Calculated properties

crystal	space group	system	method	remark	result
Bi$_{2}$O$_{2}$(SeO$_{4}$)	No. 68	self-trapped electron	r2SCAN	-	self-trapping energy 0.52 eV; depth of the level below the bottom of the conduction band 2.28 eV; structural distortion energy ΔE$_{dist}$ 1.76 eV
Ge$_{7}$Si$_{25}$	No. 1	self-trapped electron	r2SCAN	no self-trapped carrier was found	self-trapping energy 0.00 eV
MgHg2S3	Imm2	self-trapped electron	r2SCAN+rVV10	no self-trapped carrier was found	self-trapping energy 0.00 eV
KLi$_{2}$AsSe$_{4}$	No. 121	self-trapped electron	r2SCAN+rVV10	no self-trapped carrier was found	self-trapping energy 0.00 eV
chalcopyrite BeSiAs2	I-42d	self-trapped hole	r2SCAN	no self-trapped carrier was found	self-trapping energy 0.00 eV
rubidium bisulfate (RbHSO$_{4}$)	No. 7	self-trapped hole	r2SCAN	-	self-trapping energy 1.24 eV; energy level above the valence band maximum 3.13 eV; structural distortion energy ΔE$_{dist}$ 1.89 eV
zincospiroffite (Zn$_{2}$Te$_{3}$O$_{8}$)	-	self-trapped electron	r2SCAN	-	self-trapping energy 1.03 eV; depth of the level below the bottom of the conduction band 2.72 eV; structural distortion energy ΔE$_{dist}$ 1.69 eV; activation energy for hopping 0.51 eV
YMo$_{2}$SbO$_{9}$	No. 15	self-trapped hole	r2SCAN	-	self-trapping energy 0.73 eV; energy level above the valence band maximum 1.65 eV; structural distortion energy ΔE$_{dist}$ 0.92 eV; activation energy for hopping 0.34 eV
ordered Mg$_{0.75}$Hg$_{0.25}$S	No. 215	self-trapped electron	r2SCAN	no self-trapped carrier was found	self-trapping energy 0.00 eV
Zn$_{4}$O(AsO$_{4}$)$_{2}$	No. 14	self-trapped electron	r2SCAN	no self-trapped carrier was found	self-trapping energy 0.00 eV
V2O3(SeO3)2	P21/c	self-trapped hole	r2SCAN+rVV10	-	self-trapping energy 0.55 eV; energy level above the valence band maximum 1.79 eV; structural distortion energy ΔE$_{dist}$ 1.24 eV
ordered AlAs$_{0.5}$P$_{0.5}$	No. 115	self-trapped hole	r2SCAN	no self-trapped carrier was found	self-trapping energy 0.00 eV